First-principles data

H2MnO2, atomically thin sheet, strained +2% along both in-plane axes by PW91 -> lowest zone-center optical phonon frequency (negative if imaginary) 211.6 cm^-1
Cu2InScO4 (C2/m, No. 12) by MACE-MPA-0 (machine-learned potential) -> lowest zone-center optical phonon frequency (negative if imaginary) 80.60 cm^-1
rhombohedral lanthanum oxyfluoride (R-3m, No. 166) by PET-OMat-S (machine-learned potential) -> lowest zone-center optical phonon frequency (negative if imaginary) 97.69 cm^-1
LaSi2NbO8 (I-4m2, No. 119) by MACE-MPA-0+D3(BJ) (machine-learned potential) -> lowest zone-center optical phonon frequency (negative if imaginary) 87.39 cm^-1
TaMo2CN2 (Cm, No. 8) by PET-OMat-S (machine-learned potential) -> lowest zone-center optical phonon frequency (negative if imaginary) 194.7 cm^-1
CoNiAl2 (P4/mmm, No. 123), (100)-plane biaxial strain: +2.4%, cell clamped out of plane by EAM (force field) -> lowest zone-center optical phonon frequency (negative if imaginary) 154.0 cm^-1
ordered Ga0.5In0.5ZrN2 (Cmmm, No. 65) by PET-OMat-S (machine-learned potential) -> lowest zone-center optical phonon frequency (negative if imaginary) 78.57 cm^-1
NbWS4, atomically thin sheet, strained +1.5% along both in-plane axes by GFN1-xTB (tight binding) -> lowest zone-center optical phonon frequency (negative if imaginary) 103.2 cm^-1